{"compound": "Ba2NiBiO6", "space_group": "Fm-3m", "system": "Ge substituting for Ni, 1 in 4", "method": "OFR2", "near-Fermi-level density of states (DOS, window half-width ≈ 0.4 eV) [states/eV per atom]": 0.294}
{"compound": "Te6Zr5", "space_group": "P-3m1, no. 164", "system": "Hf atom occupying a Zr lattice site (site 4 of 4), 1 in 15", "method": "r2SCAN", "near-Fermi-level density of states (DOS, window half-width ≈ 0.4 eV) [states/eV per atom]": 0.552}
{"compound": "D022 Al3Nb", "method": "PBEsol", "near-Fermi-level density of states (DOS, window half-width ≈ 0.4 eV) [states/eV per atom]": 0.173}
{"compound": "GaAl5", "space_group": "P-3m1", "system": "neutral Ga-on-Al antisite (site 1 of 3), 24-atom cell", "method": "r2SCAN", "near-Fermi-level density of states (DOS, window half-width ≈ 0.4 eV) [states/eV per atom]": 0.379}
{"compound": "IrO2", "space_group": "P42/mnm", "system": "Cu substituting for Ir, 1 in 16", "method": "LDA", "near-Fermi-level density of states (DOS, window half-width ≈ 0.4 eV) [states/eV per atom]": 0.548, "cell spin magnetic moment [μ_B]": 0.001, "maximum spin magnetic moment on a single atom [μ_B]": 0.001}
{"compound": "Pt5Al3", "space_group": "Pbam", "system": "Tl substituting for Al (next to 2 Al and 10 Pt), 1 in 12", "method": "r2SCAN", "near-Fermi-level density of states (DOS, window half-width ≈ 0.4 eV) [states/eV per atom]": 0.274}
{"compound": "Sr2TaNbO6", "space_group": "P4/mmm", "system": "neutral Nb-on-Sr antisite, 40-atom cell", "method": "r2SCAN", "near-Fermi-level density of states (DOS, window half-width ≈ 0.4 eV) [states/eV per atom]": 0.221}
{"compound": "Al2Cu3Hf2Ni", "space_group": "P3m1, no. 156", "system": "Zr atom occupying a Hf lattice site (14-fold site), 1 in 8", "method": "r2SCAN", "near-Fermi-level density of states (DOS, window half-width ≈ 0.4 eV) [states/eV per atom]": 0.401}
{"compound": "CaGa4Pd2Ru", "space_group": "R-3m, no. 166", "system": "neutral antisite Ga on the Pd sublattice, 32-atom cell", "method": "LDA", "near-Fermi-level density of states (DOS, window half-width ≈ 0.4 eV) [states/eV per atom]": 0.375}
{"compound": "low-temperature orthorhombic CuLa2O4", "system": "Cd atom occupying a La lattice site, 1 in 8", "method": "PBEsol", "near-Fermi-level density of states (DOS, window half-width ≈ 0.4 eV) [states/eV per atom]": 0.189}
{"compound": "Rh3Ru", "space_group": "Pm-3m, no. 221", "method": "PBEsol", "near-Fermi-level density of states (DOS, window half-width ≈ 0.4 eV) [states/eV per atom]": 1.240}
{"compound": "Ti2Sn", "space_group": "P63/mmc", "system": "Be substituting for Sn, 1 in 12", "method": "SOGGA11", "remark": "doubtful: the average over energy may be far from the value at the Fermi level itself, and can even change the other way", "near-Fermi-level density of states (DOS, window half-width ≈ 0.4 eV) [states/eV per atom]": 0.995}
{"compound": "CaSbSn2", "space_group": "P4/mmm, no. 123", "system": "neutral missing Sn atom, 32-atom cell", "method": "PBEsol", "near-Fermi-level density of states (DOS, window half-width ≈ 0.4 eV) [states/eV per atom]": 0.493}
{"compound": "IrOTi3", "space_group": "Cmcm, no. 63", "system": "Ru atom occupying an Ir lattice site, 1 in 6", "method": "PBEsol", "near-Fermi-level density of states (DOS, window half-width ≈ 0.4 eV) [states/eV per atom]": 0.667}
{"compound": "LaLi3Nb4O12", "space_group": "Im-3, no. 204", "system": "Zn atom occupying a Li lattice site, 1 in 6", "method": "HSE06", "near-Fermi-level density of states (DOS, window half-width ≈ 0.4 eV) [states/eV per atom]": 0.190}
{"compound": "Co7Hf3Ni2", "space_group": "C2/m, no. 12", "system": "neutral missing Hf atom (20-fold site), 36-atom cell", "method": "PBEsol", "near-Fermi-level density of states (DOS, window half-width ≈ 0.4 eV) [states/eV per atom]": 1.310, "electron spin polarization in an energy window around EF [%]": -30.07, "cell spin magnetic moment [μ_B]": 17.86, "maximum spin magnetic moment on a single atom [μ_B]": 1.003}
{"compound": "Ir3V", "space_group": "Pm-3m, no. 221", "system": "As atom occupying an Ir lattice site, 16.7% As", "method": "PBEsol", "near-Fermi-level density of states (DOS, window half-width ≈ 0.4 eV) [states/eV per atom]": 0.823, "electron spin polarization in an energy window around EF [%]": 31.84, "cell spin magnetic moment [μ_B]": 1.255, "maximum spin magnetic moment on a single atom [μ_B]": 0.606}
{"compound": "AgIrRu6", "space_group": "P4/mmm, no. 123", "system": "neutral missing Ag atom, 32-atom cell", "method": "HSE06", "near-Fermi-level density of states (DOS, window half-width ≈ 0.4 eV) [states/eV per atom]": 0.941}
{"compound": "Co2InY", "space_group": "Pmma, no. 51", "system": "Al atom occupying an In lattice site, 1 in 8", "method": "vdW-DF2", "near-Fermi-level density of states (DOS, window half-width ≈ 0.4 eV) [states/eV per atom]": 1.239, "electron spin polarization in an energy window around EF [%]": -47.82, "cell spin magnetic moment [μ_B]": 18.03, "maximum spin magnetic moment on a single atom [μ_B]": 1.380}
{"compound": "InNiSb", "space_group": "F-43m, no. 216", "system": "neutral missing In atom, 24-atom cell", "method": "r2SCAN+rVV10", "remark": "doubtful", "near-Fermi-level density of states (DOS, window half-width ≈ 0.4 eV) [states/eV per atom]": 0.385}
{"compound": "Hf4TaSe5Te5", "space_group": "P3m1", "system": "neutral Hf vacancy (site 2 of 4), 45-atom cell", "method": "HSE06+D3(BJ)", "remark": "doubtful: the cell's symmetry or starting geometry may have kept it from a lower structure", "near-Fermi-level density of states (DOS, window half-width ≈ 0.4 eV) [states/eV per atom]": 0.205}
{"compound": "Ru5Ni", "space_group": "R32", "method": "r2SCAN", "near-Fermi-level density of states (DOS, window half-width ≈ 0.4 eV) [states/eV per atom]": 0.955}
{"compound": "D1a Ni4W", "method": "PBEsol", "near-Fermi-level density of states (DOS, window half-width ≈ 0.4 eV) [states/eV per atom]": 1.010}
{"compound": "NiAs-type SeTi", "space_group": "P63/mmc, no. 194", "system": "Cu atom occupying a Ti lattice site, 1 in 18", "method": "HSE06", "near-Fermi-level density of states (DOS, window half-width ≈ 0.4 eV) [states/eV per atom]": 0.529}
{"compound": "Ta2NbSi2", "space_group": "P4/mbm", "method": "r2SCAN", "near-Fermi-level density of states (DOS, window half-width ≈ 0.4 eV) [states/eV per atom]": 0.514}
{"compound": "V6CrGe", "space_group": "Pm-3", "system": "neutral V-on-Cr antisite, 32-atom cell", "method": "HSE06", "near-Fermi-level density of states (DOS, window half-width ≈ 0.4 eV) [states/eV per atom]": 0.630}
{"compound": "ScZr12Al3", "space_group": "P4/mmm", "system": "neutral Zr vacancy (site 5 of 5), 32-atom cell", "method": "PBEsol", "near-Fermi-level density of states (DOS, window half-width ≈ 0.4 eV) [states/eV per atom]": 1.075}
{"compound": "SSe3TaW", "space_group": "Cm, no. 8", "system": "Nb atom occupying a Ta lattice site (next to 1 S and 5 Se), 1 in 4", "method": "vdW-DF", "near-Fermi-level density of states (DOS, window half-width ≈ 0.4 eV) [states/eV per atom]": 0.382}
{"compound": "Ag7Al2AuSb", "space_group": "Cm, no. 8", "method": "PBEsol", "near-Fermi-level density of states (DOS, window half-width ≈ 0.4 eV) [states/eV per atom]": 0.290, "G_VRH [GPa]": 26.95, "polycrystalline Young's modulus (Hill) [GPa]": 74.74, "Poisson's ratio νH in the Hill approximation": 0.387, "polycrystalline longitudinal sound velocity [km s⁻¹]": 3.829, "shear sound speed (polycrystalline) [km s⁻¹]": 1.646}
{"compound": "YSc2InN", "space_group": "P4/mmm", "method": "r2SCAN", "near-Fermi-level density of states (DOS, window half-width ≈ 0.4 eV) [states/eV per atom]": 0.472}
{"compound": "A15 GeNb3", "system": "Mg atom occupying a Nb lattice site, 4.17% Mg", "method": "r2SCAN", "near-Fermi-level density of states (DOS, window half-width ≈ 0.4 eV) [states/eV per atom]": 0.864}
{"compound": "BiLaY", "space_group": "P4/nmm, no. 129", "system": "neutral missing La atom, 24-atom cell", "method": "vdW-DF3-opt1", "near-Fermi-level density of states (DOS, window half-width ≈ 0.4 eV) [states/eV per atom]": 1.180}